Simulation summary

C15 SrIr2, +3% (001) biaxial strain; rVV10; D(E) averaged from about 0.2 eV below to about 0.2 eV above EF: 1.066 states/eV per atom
NiAs-type PtSn (#194), -2.4% (0001) biaxial strain; DFT (PBE); D(E) averaged from about 0.2 eV below to about 0.2 eV above EF: 0.377 states/eV per atom; Fermi-surface average of vF: 9.135 10⁵ m/s; strain energy Es: 18.20 meV per atom; direction-averaged in-plane stress σip (positive for tension): -5.879 GPa